First-principles data

r2SCAN meta-GGA gives tetragonal NdScGe (No. 139) (remark: 4f moments left out) a max. atomic moment of 0.25 μB, a volume magnetization μ0M of 0.16 T, an absolute value of the spin polarization at EF of 48 % and an energy gain of the FM state over the most stable alternative spin configuration of 15 meV per magnetic atom.
r2SCAN meta-GGA predicts that rhombohedral Fe6CoGe (No. 166) has a max. atomic moment of 2.86 μB, a volume magnetization μ0M of 2.12 T, an absolute value of the spin polarization at EF of 21 % and an energy gain of the FM state over the most stable alternative spin configuration of 161 meV per magnetic atom.
HSE06 hybrid DFT predicts that triclinic MgV4O10 (No. 2) (remark: the magnetic order is undecided) has a max. atomic moment of 0.73 μB, a volume magnetization μ0M of 0.13 T and an energy gain of the FM state over the most stable alternative spin configuration of 0.0 meV per magnetic atom.
r2SCAN meta-GGA gives VTcAl (P-3m1) a max. atomic moment of 1.43 μB, a volume magnetization μ0M of 0.00 T, an absolute value of the spin polarization at EF of 0.00 % and an energy gain of the FM state over the most stable alternative spin configuration of -31 meV per magnetic atom.
r2SCAN meta-GGA predicts that rhombohedral Ag6ScF12 (No. 148) (remark: the magnetic order is undecided) has a max. atomic moment of 0.32 μB, a volume magnetization μ0M of 0.12 T and an energy gain of the FM state over the most stable alternative spin configuration of 4 meV per magnetic atom.
r2SCAN meta-GGA predicts that Ca2RhO3 (Immm) (remark: the magnetic order is undecided) has a max. atomic moment of 0.61 μB, a volume magnetization μ0M of 0.15 T, an absolute value of the spin polarization at EF of 78 % and an energy gain of the FM state over the most stable alternative spin configuration of -1 meV per magnetic atom.
r2SCAN meta-GGA predicts that V12Ge3Sb (Pmmm) (remark: the magnetic order is undecided) has a max. atomic moment of 0.17 μB, a volume magnetization μ0M of 0.05 T, an absolute value of the spin polarization at EF of 13 % and an energy gain of the FM state over the most stable alternative spin configuration of 1 meV per magnetic atom.
r2SCAN meta-GGA predicts that monoclinic Na3Nb12O31 (No. 6) has a max. atomic moment of 0.18 μB, a volume magnetization μ0M of 0.00 T and an energy gain of the FM state over the most stable alternative spin configuration of -76 meV per magnetic atom.
r2SCAN meta-GGA gives LiCrGeO4 (P4122) a max. atomic moment of 2.40 μB, a volume magnetization μ0M of 0.00 T and an energy gain of the FM state over the most stable alternative spin configuration of -26 meV per magnetic atom.
r2SCAN meta-GGA predicts that tetragonal MnCoGe4 (No. 87) has a max. atomic moment of 3.58 μB, a volume magnetization μ0M of 0.12 T, an absolute value of the spin polarization at EF of 34 % and an energy gain of the FM state over the most stable alternative spin configuration of -67 meV per magnetic atom.
r2SCAN meta-GGA gives Sr2Cu3O5 (Cmmm) a max. atomic moment of 0.50 μB and a volume magnetization μ0M of 0.00 T.
r2SCAN meta-GGA gives monoclinic Sr5Ga2 (No. 15) a max. atomic moment of 0.22 μB, a volume magnetization μ0M of 0.00 T, an absolute value of the spin polarization at EF of 94 % and an energy gain of the FM state over the most stable alternative spin configuration of 15 meV per magnetic atom.